Computed values

- MoIr intermetallic [P4/mmm, no. 123]: PBEsol+SOC (remark: without LO-TO splitting) highest phonon wavenumber at q = 0 (without LO–TO splitting) 172 cm-1